The (11-20) facet of Mg1 Sr1 Zn1 (No. 187) (4.8 Å thin film) was studied in r2SCAN-L (remark: doubtful: it includes the strain energy of another functional's geometry), where its surface energy per unit area equals 0.6 J/m2. Cu2 In1 Pd2 Sn1 (No. 107) was studied in SevenNet-0 (machine-learned potential), where its Hill-averaged shear modulus G<sub>H</sub> equals 18.28 GPa, its VRH Young's modulus equals 51.79 GPa, its c<sub>11</sub> equals 118.3 GPa, its c<sub>12</sub> equals 97.04 GPa, its c<sub>13</sub> equals 89.10 GPa and its c<sub>33</sub> equals 145.6 GPa. The (001) surface of Pd8AuZn2 (C2/m) (5.9 Å film) was studied in PBEsol, where its surface energy per unit area equals 1.8 J/m2. Within PBEsol+DMFT, Br6 Cs2 K1 Mo1 (No. 225) is found to have a calculated E<sub>gap</sub> of 1.9 eV.